Calculated properties

Al6Ga2Mn (space group P-62m), P-62m chemical order, 0% hetero-pairs by PBEsol -> density of states within about 0.4 eV of the Fermi energy 0.405 states/eV per atom
Al6OsReU4 (space group P-3m1), under uniaxial strain of +1.5% in the [0001] direction by r2SCAN -> density of states within about 0.4 eV of the Fermi energy 0.845 states/eV per atom, degree of spin polarisation around EF 59.94 %, largest local magnetic moment (spin contribution) 2.377 Bohr magnetons
Zn2Sn3CdO6 (space group Cmm2) by r2SCAN+D3(BJ) -> density of states within about 0.4 eV of the Fermi energy 0.112 states/eV per atom
Hf2TiNi4Ge4 (space group Immm) by LDA -> density of states within about 0.4 eV of the Fermi energy 0.463 states/eV per atom
In2Sb2B3N7 (space group Imm2) by BEEF-vdW -> density of states within about 0.4 eV of the Fermi energy 0.148 states/eV per atom
Ni3CoSrO8 (space group R-3m) by WC -> density of states within about 0.4 eV of the Fermi energy 0.569 states/eV per atom, degree of spin polarisation around EF 38.56 %, largest local magnetic moment (spin contribution) 0.247 Bohr magnetons
Sc2HfZr2Co2 (space group P1), +2% uniaxial strain along [100] by r2SCAN (remark: doubtful: the average over energy may be far from the value at the Fermi level itself, and can even change the other way) -> density of states within about 0.4 eV of the Fermi energy 1.073 states/eV per atom
InCuAg2S4 (space group Aem2) by HSE06 -> density of states within about 0.4 eV of the Fermi energy 0.501 states/eV per atom
Co6NiPd (space group Pm), Pm order with 67% unlike pairs by HSE06 (remark: doubtful: the cells may be in different spin or electronic states, so their differences needn't come from the stated change) -> density of states within about 0.4 eV of the Fermi energy 0.306 states/eV per atom, degree of spin polarisation around EF -25.46 %, largest local magnetic moment (spin contribution) 2.089 Bohr magnetons
Ag9Zn2 (space group C2/m) by r2SCAN+rVV10 -> density of states within about 0.4 eV of the Fermi energy 0.260 states/eV per atom
Co2WNb2Ti (space group I4mm) by HSE06 -> density of states within about 0.4 eV of the Fermi energy 0.696 states/eV per atom
GaInAs2 (space group Imma) by OFR2 -> density of states within about 0.4 eV of the Fermi energy 0.548 states/eV per atom